Computed values

## triclinic AgAu$_3$C$_4$N$_4$S$_4$ in P1, #1
AM05 results
remark: doubtful: it includes the strain energy of another functional's geometry
ΔE$_{mix}$ vs. C2/c AgCNS and C2/c AuCNS: 1.165 meV per atom